- TaNb3S8, sheet: SevenNet-l3i5 (machine-learned potential) (remark: doubtful: the cell and its end members may not have kept one structure) mixing energy relative to isostructural TaS2 and NbS2 sheets -1.954 meV per atom